{"compound": "hexagonal Hg2Tl6Sb", "space_group": "P-62m", "method": "r²SCAN", "position of the reflectivity dip [nm]": 690, "R_min at the reflectivity dip [%]": 61}
{"compound": "monoclinic K4CuAgSb2", "space_group": "C2/m", "method": "r2SCAN+rVV10 shifted to the HSE06 gap", "calculated absorption onset relative to the band gap [eV]": 0.48, "direct-transition absorption onset at α = 10 × 10⁴ cm⁻¹ [eV]": 2.41, "α at 589 nm (direct transitions only) [per μm]": 0.45, "ideal solar cell efficiency η (thickness L = 0.5 μm, direct absorption) [%]": 15.2}
{"compound": "CaRuIrP2", "space_group": "P3221", "method": "r²SCAN", "CIE 1976 lightness": 74, "a* value": -2, "CIELAB b* (+ yellow, − blue)": -1, "CIELAB chroma C*": 3}
{"compound": "MgHf2Zn2", "space_group": "P4/mbm", "method": "r²SCAN", "ε_2 at 0.5 eV excluding the intraband (Drude) term": 40, "ε_2 at 0.75 eV excluding the intraband (Drude) term": 37, "ε_2 at 1 eV excluding the intraband (Drude) term": 37, "ε_2 at 1.25 eV excluding the intraband (Drude) term": 33, "ε_2 at 1.5 eV excluding the intraband (Drude) term": 26, "ε_2 at 2 eV excluding the intraband (Drude) term": 24}
{"compound": "AuInTe4", "space_group": "C2/m", "method": "r2SCAN+rVV10", "formation energy per atom [eV per atom]": -0.15}
{"compound": "Na2CuRhCl6", "space_group": "R3", "method": "r²SCAN", "E(VB) − E(VB−1) [eV]": 0.00}
{"compound": "tetragonal ScMgZr2O", "space_group": "P4/mmm", "method": "r²SCAN", "ε_2 at 3 eV excluding the intraband (Drude) term": 13, "ε_2 at 5 eV excluding the intraband (Drude) term": 7.8}
{"compound": "tetragonal La2RhZn7", "space_group": "P-4m2", "method": "r²SCAN", "absorption cross section per unit volume of a small sphere in water from 400 to 700 nm [μm²/μm³]": 22, "absorption cross section per unit volume of a small sphere in water from 700 to 1350 nm [μm²/μm³]": 4.2}
{"compound": "tetragonal YNi4P2", "space_group": "P4_2/mnm", "method": "r²SCAN", "ε_2 at 3 eV excluding the intraband (Drude) term": 9.7, "ε_2 at 5 eV excluding the intraband (Drude) term": 8.1}
{"compound": "KLiNpCl5", "space_group": "C2/c", "method": "r2SCAN+rVV10", "volume [Å³ per atom]": 29.3}
{"compound": "tetragonal LaPt2InSi", "space_group": "P4/nmm", "method": "r²SCAN", "spectral reflectance R(λ) at 450 nm [%]": 41, "spectral reflectance R(λ) at 550 nm [%]": 46, "spectral reflectance R(λ) at 633 nm [%]": 47, "spectral reflectance R(λ) at 650 nm [%]": 47}
{"compound": "tetragonal LiSrMgAu2", "space_group": "I-4m2", "method": "r²SCAN", "ε_2 at 3 eV excluding the intraband (Drude) term": 4.0, "ε_2 at 5 eV excluding the intraband (Drude) term": 3.6}
{"compound": "hexagonal Ba5Ga2Al3Ge", "space_group": "P-6m2", "method": "r²SCAN", "shear modulus [GPa]": 22.0, "elastic modulus [GPa]": 54.5, "Poisson's ratio": 0.24, "calculated density [g/cm^3]": 4.85, "bulk modulus under hydrostatic loading [GPa]": 34.7, "A_U": 0.01}
{"compound": "hexagonal CaMg3Ag2", "space_group": "P6_3/mmc", "method": "r²SCAN", "ε_2 at 3 eV excluding the intraband (Drude) term": 4.0, "ε_2 at 5 eV excluding the intraband (Drude) term": 2.3}
{"compound": "CsK2BAs2", "space_group": "C2/c", "method": "r2SCAN+rVV10 shifted to the HSE06 gap", "long-wavelength refractive index": 2.24, "electronic dielectric constant": 5.00, "n at 589 nm": 2.56, "birefringence in the long-wavelength limit": 0.677, "birefringence value (Δn) at λ = 589 nm": 1.132, "direct-transition absorption onset at α = 1 × 10⁴ cm⁻¹ [eV]": 2.58}
{"compound": "tetragonal GdCuGa3", "space_group": "I4mm", "method": "r²SCAN", "number of 5d electrons per gadolinium atom in filled states": 2.2, "occupied Gd 5d band center relative to the Fermi level [eV]": -2.53, "number of 4f electrons per gadolinium atom in filled states": 7.1, "occupied Gd 4f band center relative to the Fermi level [eV]": -5.60, "number of 3d electrons per copper atom in filled states": 9.7, "occupied Cu 3d band center relative to the Fermi level [eV]": -3.73}
{"compound": "monoclinic Zr5Co2", "space_group": "C2/c", "method": "r²SCAN", "interband ε_2 averaged over 800–2500 nm": 46}
{"compound": "Mg3Ag2Al7", "space_group": "R-3m", "method": "r²SCAN", "spectral reflectance R(λ) at 450 nm [%]": 80, "spectral reflectance R(λ) at 550 nm [%]": 79, "spectral reflectance R(λ) at 633 nm [%]": 77, "spectral reflectance R(λ) at 650 nm [%]": 77}
{"compound": "tetragonal Nb8Au", "space_group": "I4/mmm", "method": "r²SCAN", "ε_2 at 3 eV excluding the intraband (Drude) term": 18, "ε_2 at 5 eV excluding the intraband (Drude) term": 14}
{"compound": "orthorhombic Na2HPO3·5H2O", "space_group": "Pmn2_1", "method": "HSE06", "calculated energy gap [eV]": 7.18}
{"compound": "Co7Ge", "space_group": "Pmm2", "method": "r²SCAN", "formation energy per atom [eV per atom]": 0.03}
{"compound": "La2GaGe6", "space_group": "C2/m", "method": "r²SCAN", "g(E_F) [per eV per atom]": 0.27}
{"compound": "trigonal SrLaPd2Sb2", "space_group": "P-3m1", "method": "r2SCAN+rVV10", "C11 [GPa]": 143, "C12 [GPa]": 92.2, "C13 [GPa]": 36.4, "C33 [GPa]": 88.0, "C44 [GPa]": 31.4, "C14 [GPa]": -1.6}
{"compound": "orthorhombic Zn2Ga8Sn", "space_group": "Cmmm", "method": "r²SCAN", "CIE 1976 lightness": 90, "a* value": 0.00, "CIELAB b* (+ yellow, − blue)": 2, "CIELAB chroma C*": 2}
{"compound": "monoclinic HgFeBrF4", "space_group": "C2/m", "method": "r2SCAN+U+rVV10", "CBM effective mass [m_0]": 42.00}
{"compound": "rhombohedral La2CoPtO6", "space_group": "R-3", "method": "r2SCAN+U", "number of 5d electrons per lanthanum atom in filled states": 1.1, "occupied La 5d band centre relative to the VBM [eV]": -3.55, "number of 4f electrons per lanthanum atom in filled states": 0.2, "occupied La 4f band centre relative to the VBM [eV]": -2.63, "number of 3d electrons per cobalt atom in filled states": 7.1, "occupied Co 3d band centre relative to the VBM [eV]": -2.92}
{"compound": "rhombohedral Hg3In2S6", "space_group": "R3", "method": "r2SCAN+rVV10", "basal-plane hole effective mass [m_0]": 1.1, "hole effective mass along c [m_0]": 2.6}
{"compound": "Na2Cd3Cl8", "space_group": "C2/m", "method": "r2SCAN+rVV10", "electron effective mass along the b axis [m_0]": 0.41, "electron effective mass perpendicular to that direction [m_0]": 0.44}
{"compound": "Pt9Ag3B5", "space_group": "P-62m", "method": "r²SCAN", "spectral reflectance R(λ) at 450 nm [%]": 49, "spectral reflectance R(λ) at 550 nm [%]": 55, "spectral reflectance R(λ) at 633 nm [%]": 56, "spectral reflectance R(λ) at 650 nm [%]": 56}
{"compound": "orthorhombic Gd2GaGe", "space_group": "Amm2", "method": "r²SCAN", "resistivity × MFP, worst axis [×10⁻¹⁶ Ω m²]": 48.7, "charge-current spin polarization P_j [%]": 54}
{"compound": "monoclinic Ba2RhGa2", "space_group": "C2/m", "method": "r²SCAN", "volume [Å³ per atom]": 28.8}
{"compound": "Y2Sc3Sn2", "space_group": "C2/m", "method": "r²SCAN", "average volume of yttrium atoms by Bader partitioning [Å3]": 21.0, "average volume of scandium atoms by Bader partitioning [Å3]": 20.0, "average volume of tin atoms by Bader partitioning [Å3]": 42.8}